Calculated properties

With r²SCAN on HSE06 geometries, we obtain for substitutional iron on the titanium site in rutile (titanium dioxide) (charge +1, spin 3/2, about C2v symmetry, nucleus: Ti with 6 O at 1.92 to 2.02 Å, 2.94 Å from the atom with the most spin, mean of 2 alike) (remark: not checked against measurements; this charge is never the stable one; the ground state is unsure) a quadrupole coupling eQVzz/h of ⁴⁷Ti of -19.3 MHz.